{"formula": "clean Si(100)-p(2×2) with buckled dimers", "case": "surface Si atom (bonded to 4 Si, and to Hf of the adsorbate; 1.5 Å below the adsorbate-free surface's top heavy atom) beside the adsorbed product of the step HfCp(NMe2)3 → Hf(C5H5)(NMe2)2* + NMe2*, 0.85 nm⁻² coverage", "xc": "r2SCAN on r2SCAN+rVV10 geometries", "remark": "the product may have lower forms", "Q_Bader of Si (ground state) [e]": -0.20, "Si Bader charge (core-hole state, incl. hole charge) [e]": -1.46}
{"formula": "alpha-quartz SiO2", "case": "N–Na complex (N_O–Na_i), charge state 0", "xc": "r2SCAN", "atoms-in-molecules (AIM) charge of one silicon atom 3.2 Å from the defect's center [e]": 3.25, "atoms-in-molecules (AIM) charge of one oxygen atom 3.3 Å from the defect's center [e]": -1.63, "O Bader charge averaged over 2 atoms located 3.4 Å from the center of the defect [e]": -1.64, "atoms-in-molecules (AIM) charge of one silicon atom 3.5 Å from the defect's center [e]": 3.25, "atoms-in-molecules (AIM) charge of one oxygen atom 3.8 Å from the defect's center [e]": -1.64}